First-principles data

At the DFT (r2SCAN) level, CrB2 (R-3m, rhombohedral) (keeping the MoB2 lattice) shows an avg. NN distance rNN of 1.932 Å and a mean Cr-site bond distance (CN = 10) of 2.337 Å.